Compound, Symmetry, System, Method, Result
NiIrNbMg, "F4̄3m, No. 216", "iridium-site silver, substituted fraction x = 1/8", AM05, electronic DOS in a window of about ±0.4 eV centered on the Fermi energy 0.831 states/eV per atom
RhTi₂, "I4/mmm, No. 139", "rhodium-site strontium, substituted fraction x = 1/9", PBEsol, electronic DOS in a window of about ±0.4 eV centered on the Fermi energy 0.862 states/eV per atom
AlMn, "Pm3̄m, No. 221", "manganese-site platinum, 25% Pt doping", r²SCAN+SOC, electronic DOS in a window of about ±0.4 eV centered on the Fermi energy 0.434 states/eV per atom; net spin magnetisation per cell 9.69 μ_B; maximum local spin moment 3.371 μ_B; largest single-atom μ_orb (magnitude) 0.014 μ_B
InZn₂AgSr, "C2, No. 5", -, r2SCAN, electronic DOS in a window of about ±0.4 eV centered on the Fermi energy 0.473 states/eV per atom
SnCu₂Te₃, "Cm, No. 8", "tellurium-site sulfur (next to 3 Cu and 1 Sn), substituted fraction x = 1/15", HSE06, electronic DOS in a window of about ±0.4 eV centered on the Fermi energy 0.041 states/eV per atom
Al₆Pt₄Ba, "P6̄m2, No. 187", "neutral aluminum self-interstitial, cell size N_atoms = 33", r²SCAN+SOC, electronic DOS in a window of about ±0.4 eV centered on the Fermi energy 0.318 states/eV per atom
hollandite Cr₄KO₈, -, "chromium-site iron, 25% Fe doping", OFR2, electronic DOS in a window of about ±0.4 eV centered on the Fermi energy 0.329 states/eV per atom; electron spin polarization in an energy window around E_F 50.69 %; net spin magnetisation per cell 8.997 μ_B; maximum local spin moment 2.377 μ_B
Au₃Pd, "P6₃/mmc, No. 194", "palladium-site lithium, substituted fraction x = 1/6", HISS, electronic DOS in a window of about ±0.4 eV centered on the Fermi energy 0.228 states/eV per atom